Computed values

transition-state theory on optB88-vdW//r2SCAN+rVV10 gives the reaction N-H* + Ru(chd)(CO)3 → N-Ru(CO)3(chd·H)* (Ru(chd)(CO)3 = tricarbonyl(1,3-cyclohexadiene)ruthenium) on amorphous Si3N4 with 4.3 NH2 and 4.3 NH per nm² (1.16 nm² cell, gas at 10 Pa) (remark: r2SCAN+rVV10 missed its lab check on sticking probabilities; a lower path may exist; its edge-sharing tetrahedra may be unusually reactive; one patch of a glass that a learned potential made; the product can fall back, so it assumes a further step that takes 1 s; the slab has a lower form; with estimated vibrations) a log10 of the net rate per site in s⁻¹, ignoring competing reactions (150 °C) of -18.0, a log10 of the net rate per site in s⁻¹, ignoring competing reactions (250 °C) of -17.1, a log10 of the net rate per site in s⁻¹, ignoring competing reactions (350 °C) of -16.6 and a log10 of the net rate per site in s⁻¹, ignoring competing reactions (450 °C) of -16.2.
transition-state theory on optB88-vdW//r2SCAN+rVV10 predicts that the reaction Ru(C5H5)(CO)2* + H2 → RuH(CO)2* + CpH on amorphous SiO2 with 4.1 OH per nm², carrying the product of O-H* + RuCpEt(CO)2 → O-Ru(C5H5)(CO)2* + C2H6 (surface cell area 1.45 nm², p = 10 Pa) (remark: not checked against measurements; one patch of a glass that a learned potential made; other bonds change too; the precursor's own reaction is doubtful; the slab has a lower form; with estimated vibrations) has a log10 of the net rate per site in s⁻¹, ignoring competing reactions (150 °C) of -17.1, a log10 of the net rate per site in s⁻¹, ignoring competing reactions (250 °C) of -13.1, a log10 of the net rate per site in s⁻¹, ignoring competing reactions (350 °C) of -10.4 and a log10 of the net rate per site in s⁻¹, ignoring competing reactions (450 °C) of -8.4.
transition-state theory on optB88-vdW//r2SCAN+rVV10 gives the reaction Hf(NMe2)4 → C8H23HfN4* + H* (by C-H scission; Hf(NMe2)4 = tetrakis(dimethylamido)hafnium) at a full inhibitor layer of (dimethylamino)trimethylsilane (bound by SiMe3(NMe2) → SiC5H14N* + ½ H2; 1.9 per nm²), less one molecule per cell, on clean Ru(0001) (surface cell area 1.57 nm², p = 10 Pa) (remark: not checked against measurements; an unconfirmed saddle; the inhibitors move aside, over an unknown barrier; with estimated vibrations) a log10 of the net rate per site in s⁻¹, ignoring competing reactions (150 °C) of 4.1, a log10 of the net rate per site in s⁻¹, ignoring competing reactions (250 °C) of 4.1 and a log10 of the net rate per site in s⁻¹, ignoring competing reactions (350 °C) of 4.0.
transition-state theory on rev-vdW-DF2//r2SCAN+rVV10 gives the reaction O-H* + Ru(tmm)(CO)3 → O-Ru(CO)3(tmm·H)* (Ru(tmm)(CO)3 = tricarbonyl(trimethylenemethane)ruthenium) at a full inhibitor layer of (dimethylamino)trimethylsilane (bound by SiMe3(NMe2) + H* → SiC3H9* + C2H7N; 2.7 per nm²) on a-Al$_{2}$O$_{3}$ (7.2 OH/nm²) (surface cell area 1.11 nm², p = 10 Pa) (remark: not checked against measurements; one patch of a glass that a learned potential made; the product can fall back, so it assumes a further step that takes 1 s; the slab has a lower form; with estimated vibrations) a log10 of the net rate per site in s⁻¹, ignoring competing reactions (150 °C) of -33.9, a log10 of the net rate per site in s⁻¹, ignoring competing reactions (250 °C) of -30.2 and a log10 of the net rate per site in s⁻¹, ignoring competing reactions (350 °C) of -27.6.
transition-state theory on r2SCAN+rVV10 predicts that the reaction HfCl4 → HfCl3* + Cl* at a full inhibitor layer of (dimethylamino)trimethylsilane (bound by SiMe3(NMe2) → SiC3H9* + C2H6N*; 0.8 per nm²) on bare amorphous HfO2 (1.19 nm² cell, gas at 10 Pa) (remark: not checked against measurements; from a constrained structure, not a true saddle; one patch of a glass that a learned potential made; the product can fall back, so it assumes a further step that takes 1 s; with estimated vibrations) has a log10 of the net rate per site in s⁻¹, ignoring competing reactions (150 °C) of 3.4, a log10 of the net rate per site in s⁻¹, ignoring competing reactions (250 °C) of 2.8 and a log10 of the net rate per site in s⁻¹, ignoring competing reactions (350 °C) of 2.4.